Calculations on the step CHNH2* → NH2* + CH* on the (001) surface of η2-CuAl (b < c < a) with Al/Cu termination with r2SCAN+rVV10//rev-vdW-DF2 (remark: the same calculation in rev-vdW-DF2 missed its lab check) yield an activation energy (E_a) relative to the adsorbed reactant state of 1.06 eV. With ωB97M-V/SMD//B3LYP-D4, we obtain for Sc–N bond cleavage in ScCl2(H2O)-NHSc(OH)2(H2O) (a cluster model of ScN) by HF together with H3O⁺ in aqueous solution (pathway with the new ligand coordinating to the metal first, 3 additional explicit waters, preformed etchant complex at 1 mol/L) (remark: this method missed its lab check; includes the metal's uptake of water; the metal may hold too few waters; forms with a further bridge, which can be much lower, were left out) a ΔE_el(separated reactants → reactant complex) of -260.2 kJ mol⁻¹, an electronic energy of the first transition state (Sc-F bond formation) relative to the separated reactants of -234.3 kJ mol⁻¹, a ΔE_el of the intermediate vs. separated reactants (scissile bond intact, new non-aqua ligand on the metal) of -295.6 kJ mol⁻¹ and a product complex (PC) electronic energy relative to infinitely separated reactants of -355.3 kJ mol⁻¹. Calculations on Ti(C6H6)2* dissociation into Ti(C6H6)* and C6H6* on the N/Ti-terminated TiN(100) surface with harmonic transition-state theory on r2SCAN+rVV10//rev-vdW-DF2 (remark: the same calculation in rev-vdW-DF2 missed its lab check on barriers; the path may rise further; only an estimate, as no saddle converged) yield a log₁₀ of the forward rate constant k_f (s⁻¹) at 200 °C of -7.0, a log₁₀ of the forward rate constant k_f (s⁻¹) at 300 °C of -3.3, a log₁₀ of the forward rate constant k_f (s⁻¹) at 400 °C of -0.7, a log10 of the reverse rate constant in s⁻¹ at 300 °C, per site at unit coverages of -1.9 and a log10 of the reactive uptake coefficient per gas-surface collision at T = 300 °C of -10.5. Calculations on interstitial Mo in alpha-Al2O3 (R-3c) (charge +2, spin 1, about S6 symmetry, nucleus: Al with 6 O at 1.81 to 2.03 Å, 2.88 Å from the atom with the most spin, mean of 6 alike) with PBEsol on HSE06 geometries yield a ²⁷Al quadrupolar coupling constant of -2.38 MHz and a net unpaired spin inside the atomic Voronoi polyhedron of 0.006 electrons. With r2SCAN+rVV10, we obtain for the etch step (*Ge)2(*GeH)Ge• + CF3I(g) → (*Ge)2(*GeH)GeI + CF3(g) (the dangling bond taking I from CF3I) on dimerized Ge(100)-(2×1) with one terminal Ge-H bond per dimer atom (simulation box with 1.28 nm² in-plane area) a change in perpendicular dipole moment per cell from the starting surface to the end of the step (positive towards the vacuum, any evolved gas removed) of -0.17 e Å. Calculations on a defect pair of a vacant O site and a Sr-on-Hf substitution (VO–SrHf) in HfZrO4 (Pc) (polar orthorhombic phase, Hf and Zr in alternate (001) planes, charge -1, spin 1/2, on the O site with 2 Hf and 1 Zr at a mean 2.11 Å, about C1 symmetry, nucleus: Sr with 7 O at 2.33 to 2.89 Å, part of the defect, 3.67 Å from the atom with the most spin) with DFT-HSE06 yield a net unpaired spin inside the atomic Voronoi polyhedron of 0.157 electrons, a N_s↑ − N_s↓ in the atom's PAW sphere of 0.031 electrons, a spin-up minus spin-down p occupation in the atom's PAW sphere of 0.011 electrons, a d-orbital spin population in the atom's PAW sphere of 0.032 electrons and a N_f↑ − N_f↓ in the atom's PAW sphere of 0.002 electrons. With DFT-r2SCAN, we obtain for a Si vacancy with added 4 H near the interface of HfO2/SiO2 on Si(001) (at a depth of 3.0 Å in Si, measured from interface 1 between its upper (001) face and SiO2) (remark: one site in one model; a nearby site is lower; a lower state of another sort isn't counted; not checked against measurements) a binding energy (positive if bound) relative to 4 separate atoms of interstitial H 6.5 Å into the Si (Fermi level at the VBM of Si) of 7.26 eV and a binding energy (positive if bound) relative to 4 separate atoms of interstitial H 6.5 Å into the Si (Fermi level at mid-gap of Si) of 8.79 eV. Calculations on an O atom (neighbours Zn at 1.95 Å (which has 3 O), Zn at 1.99 Å (4 O), Ga at 2.06 Å (5 O), Zn at 2.11 Å (5 O); 2.63 Å from the defect) at an O vacancy (charge +2; the missing O was bonded to 4 Zn; nearest metals Zn at 2.2 Å, Zn at 2.6 Å, Zn at 2.8 Å, Ga at 3.1 Å and Zn at 3.3 Å) in gallium zinc oxide (amorphous, 1 Ga per 2 Zn) with HSE06 on r2SCAN geometries (remark: such values missed their lab check; a learned potential made the glass; includes a lasting rearrangement of the glass; the sign means little, as η is near 1) yield a nuclear quadrupole coupling constant C_Q of ¹⁷O of 2.42 MHz and an EFG asymmetry parameter η of 0.94.